DFT results

gaseous Hf(NMe2)3, name: tris(dimethylamido)hafnium
functional: binary-encounter-Bethe (BEB) theory on Hartree-Fock orbitals with an ωB97M-V threshold
remark: not checked against measurements; Hartree-Fock's electronic state may differ from DFT's
total electron ionization cross section at 50 eV: 26.6 Å²
total electron ionization cross section at 70 eV: 28.1 Å²
total electron ionization cross section at 100 eV: 27.3 Å²
total electron ionization cross section at 200 eV: 21.6 Å²
total electron ionization cross section at 500 eV: 12.7 Å²
total electron ionization cross section at 1000 eV: 7.68 Å²

RuAl(110) (clean surface), Cl atom (in Cl3W; bonded to W, and to Ru of the surface) of reacted WCl5 (split into Cl3W (on Al and Ru) and 2 × Cl (on Al and Ru)), at a coverage of 1.00/nm²
functional: r2SCAN ΔSCF on r2SCAN+rVV10 geometries
remark: its lab check passed, but had no case like this; other products may be lower
Fermi-referenced Cl 2p3/2 XPS binding energy calibrated to a single measured peak: 198.67 eV